- HfFe2Ge (space group Fm-3m), neutral Fe vacancy, 32-atom cell, from the pure elements: DFT (PBEsol) (remark: doubtful) defect formation energy 0.67 eV